First-principles data

CsCa3SiAs (space group P4/nmm)
functional: r2SCAN, for its lowest face
surface energy: 0.14 J/m²
ionisation energy of the face: 1.66 eV